| compound | symmetry | system | method | remark | result |
|---|---|---|---|---|---|
| cubic perovskite calcium titanate | - | - | r2SCAN meta-GGA | has imaginary modes; without LO-TO splitting | highest optical phonon frequency at Γ 589 cm⁻¹ |
| Fe3BO6 | Pnma, #62 | temperature: 300 K | r²SCAN+U | - | a-axis lattice thermal conductivity of a single 100 nm grain 4.2 W/(m K); intragranular κ_lat along the b axis (grain size 100 nm) 5.0 W/(m K); κL along c in a single 100 nm grain 4.8 W/(m K) |